Simulation summary

| crystal | space group | method | remark | formation enthalpy [eV per atom] |
|---|---|---|---|---|
| WSTe | Aem2, orthorhombic | r2SCAN+rVV10 | - | -0.24 |
| Mn2Fe2PtNi3 | I4mm, tetragonal | DFT (r2SCAN) | doubtful: it relaxed to a cell whose proportions differ from the given one's by over 8% | -0.23 |